Computed values

| formula | space group | functional | result |
|---|---|---|---|
| SrIn2P2 | #194 | r2SCAN+rVV10 | modulus of the indium nuclear quadrupole coupling e²Qq/h 195 MHz; In NQR frequency ν_NQR (highest line) 32.6 MHz; electric field gradient Vzz at P -2.93 ×10²¹ V/m²; asymmetry parameter η of the P EFG tensor 0.00 |
| SrPdCu2Ga | #44 | r2SCAN | nearest-neighbour Cu–Ga distance 2.45 Å; nearest-neighbour Pd–Ga distance 2.48 Å; nearest-neighbour Sr–Pd distance 3.25 Å |
| Tl3BeF5 | #140 | r2SCAN | in-plane electron effective mass m*ab 0.60 m_e; conduction-band effective mass along c 0.48 m_e |
| TlAmS2 | #166 | r2SCAN+rVV10 | nearest-neighbour Am–S distance 2.79 Å; nearest-neighbour Tl–S distance 3.22 Å |
| Al2Si2O5(OH)4 | #9 | r2SCAN+rVV10 | m*h,a 8.4 m_e; mh* (∥ b) 20 m_e |
| K2B2Se7 | #15 | r2SCAN+rVV10 | average QTAIM charge of K 0.83 e; average QTAIM charge of B 0.87 e; average QTAIM charge of Se -0.48 e |
| C12H16N2O | #2 | r2SCAN+rVV10 shifted to the HSE06 gap | zero-frequency electronic refractive index 1.74; high-frequency dielectric constant 3.04; index of refraction n for 589 nm light 1.79; Δn (long-wavelength limit) 0.253; optical birefringence at 589 nm 0.302; Vd 18 |
| V3Se2S2 | #12 | r2SCAN | DOS(EF) 0.057 per eV per atom |